DFT results

o-hafnium dioxide (Pca2₁), scandium-for-hafnium substitution, charge +1, spin 1, about C1 symmetry, nucleus: Sc with 7 O at 2.08 to 2.28 Å, part of the defect, 2.15 Å from the atom with the most spin / DD-PBE0 on HSE06 geometries (remark: a lower, rearranged state exists; the electron may be partly the host's own) / net spin on the atom (in its Voronoi cell): -0.018 electrons
rutile stannic oxide (P4₂/mnm), zinc-vacancy pair (Zn_Sn–Vac_O), charge +1, spin 1/2, about Cs symmetry, nucleus: Sn with 5 O at 1.95 to 2.04 Å, 3.93 Å from the atom with the most spin / HSE06 / net spin on the atom (in its Voronoi cell): 0.000 electrons
elemental silicon, tellurium-tellurium pair (Te_Si–Te_Si), charge +1, spin 1/2, about C3v symmetry, nucleus: Si with 4 Si at 2.36 Å, 4.48 Å from the atom with the most spin, mean of 3 alike / PBEsol on HSE06 geometries (remark: probably depends on the cell's size) / net spin on the atom (in its Voronoi cell): 0.003 electrons
m-zirconium oxide, niobium-fluorine pair (Nb_Zr–Fᵢ), charge -1, spin 1/2, about C1 symmetry, nucleus: Nb with 7 O at 1.97 to 2.39 Å, part of the defect and with the most spin / HSE06 / net spin on the atom (in its Voronoi cell): 0.771 electrons / net s spin on the atom (in its PAW sphere): 0.007 electrons / net p spin on the atom (in its PAW sphere): 0.008 electrons / net d spin on the atom (in its PAW sphere): 0.742 electrons
diamond (carbon), cobalt at a substitutional site, charge -2, spin 3/2, about Td symmetry, nucleus: C with 4 C at 1.49 to 1.56 Å, 2.56 Å from the atom with the most spin, mean of 12 alike / r²SCAN on HSE06 geometries / net spin on the atom (in its Voronoi cell): 0.012 electrons
aluminium nitride, gallium-lithium pair (Ga_Al–Li_Al), charge 0, spin 1, about Cs symmetry, nucleus: Al with 4 N at 1.86 to 1.89 Å, 1.89 Å from the atom with the most spin, mean of 2 alike / HSE06 / net spin on the atom (in its Voronoi cell): -0.002 electrons / net s spin on the atom (in its PAW sphere): -0.003 electrons / net p spin on the atom (in its PAW sphere): -0.005 electrons / net d spin on the atom (in its PAW sphere): 0.004 electrons
rutile TiO2 (P42/mnm), Tc on Ti's site, charge +2, spin 1/2, about C2 symmetry, nucleus: Tc with 6 O at 1.74 to 2.12 Å, part of the defect and with the most spin / PBEsol on HSE06 geometries / net spin on the atom (in its Voronoi cell): 0.690 electrons
hexagonal lanthanum(III) oxide, hafnium-hafnium pair (Hf_La–Hf_La), charge +1, spin 1/2, about C1 symmetry, nucleus: La with 7 O at 2.38 to 3.04 Å, 3.48 Å from the atom with the most spin, mean of 2 alike / DD-PBE0 on HSE06 geometries (remark: this charge is never the stable one) / net spin on the atom (in its Voronoi cell): 0.107 electrons
germanium, mercury at a substitutional site, at the measured lattice, charge -1, spin 1/2, about Cs symmetry, nucleus: Ge with 4 Ge at 2.44 to 2.46 Å, 6.23 Å from the atom with the most spin, mean of 2 alike / PBEsol on HSE06 geometries (remark: probably depends on the cell's size; sensitive to the k-mesh) / net spin on the atom (in its Voronoi cell): 0.026 electrons
ordered Hf₀.₅Zr₀.₅O₂ (Pc), silicon-silicon pair (Si_Hf–Si_Hf), polar orthorhombic phase, Hf and Zr in alternate (001) planes, charge -1, spin 1/2, about C1 symmetry, nucleus: Hf with 7 O at 2.10 to 2.24 Å, 3.68 Å from the atom with the most spin / DD-PBE0 on HSE06 geometries (remark: this charge is never the stable one) / net spin on the atom (in its Voronoi cell): 0.007 electrons
wurtzite GaN (P63mc), Mg on Ga's site next to Mn on Ga's site, charge -1, spin 2, about Cs symmetry, nucleus: Mg with 4 N at 2.03 to 2.09 Å, part of the defect, 3.13 Å from the atom with the most spin / DD-PBE0 on HSE06 geometries / net spin on the atom (in its Voronoi cell): 0.001 electrons
4H-SiC (P63mc), Ga on Si's site next to Ti on Si's site, 4H polytype, charge 0, spin 1/2, on the hexagonal site of Si and the quasi-cubic site of Si, about Cs symmetry, nucleus: Si with 4 C at 1.88 to 1.90 Å, 1.88 Å from the atom with the most spin, mean of 2 alike / DD-PBE0 on HSE06 geometries (remark: probably depends on the cell's size) / net spin on the atom (in its Voronoi cell): 0.009 electrons